Computed values

[r²SCAN molecular dynamics] initially adsorbate-free TiN(100) slab with H added at an areal density of 5.6 nm⁻², recoil ejection of TiH from the surface, E_kick = 9.044 eV away from the surface along its normal, on TiH as a whole incl. bridging ligands, single run, 4 Ti-N and 3 H-Ti anchoring bonds, Ti 2.37 Å below the topmost atom, 0.71 nm² cell, 0 K: m(TiH) within the atomic spheres at t = 97.67 fs = 2.27 μB, m(TiH) within the atomic spheres at t = 127.53 fs = 2.14 μB, m(TiH) within the atomic spheres at t = 161.4 fs = 2.07 μB